crystal, symmetry, system, method, electron band mass [m₀]
Al5GaN5As, P1, +1.2% biaxial strain in the (001) plane, PBEsol, 0.23